Calculations on rhombohedral TiMgO3 (space group R32, no. 155) (R32 site ordering, fraction of unlike pairs = 75%) with rigid-ion Morse (force field) yield a relative energy vs. the R-3 ordering with 25% heteroatomic pairs of 7.098 meV per atom. Calculations on ZnTiO3 (space group R32) with RPA@r2SCAN yield a relative energy vs. the R-3 ordering with 25% heteroatomic pairs of 46.67 meV per atom.